Calculated properties

* rhombohedral AlCo$_4$Ge$_3$ (R3, rhombohedral): DFT-r2SCAN (ρλ)_max (worst transport axis) 34.4 ×10⁻¹⁶ Ω m², degree of transport spin polarisation 100 %
* PbLaInCl6 (P-31c): DFT-HSE06 calculated min. direct gap 4.32 eV, calculated energy gap including spin-orbit interaction 3.57 eV, calculated SOC-corrected minimum direct gap 3.60 eV
* hexagonal RuHf$_6$Sb$_2$ (P$\bar{6}$2m, hexagonal): DFT-r2SCAN Bader partial charge averaged over Hf sites 1.03 e, Bader partial charge averaged over Ru sites -2.54 e, Bader partial charge averaged over Sb sites -1.83 e
* BiAlRhO6 (P-31c): DFT-r2SCAN abs(C$_Q$) for O 6.08 MHz, highest nuclear quadrupole resonance frequency of oxygen 1.64 MHz
* Sc2Mg2Ti (I4/mmm): DFT-r2SCAN (remark: With all its spins parallel, the crystal lies 107 meV per spin above this order in r2SCAN, which is far less than in the model. So its spins don't follow the model, and none of these values can be relied on) average spin moment per Ti atom including induced moments 1.24 Bohr magnetons
* orthorhombic Cu$_3$Ni$_4$Ge (Pmma, orthorhombic): DFT-r2SCAN reflectance at 450 nm 52 %, reflectance at 550 nm 58 %, reflectance at 633 nm 63 %, reflectance at 650 nm 64 %
* tetragonal Pt$_2$RuY$_3$ (P4/mmm, tetragonal): DFT-r2SCAN compression modulus 121 GPa
* CsCr3F9 (P6/mmm): r²SCAN+U ħω_p (intraband, unscreened) 1.90 eV, smallest principal Drude plasma energy ħω_p 0.33 eV, lowest plasmon energy 2.24 eV, extent of the optically clear region above the plasmon energy 5.37 eV, solar absorptance of an opaque sample 75 %, fraction of daylight transmitted by a 10-nm-thick film 99 %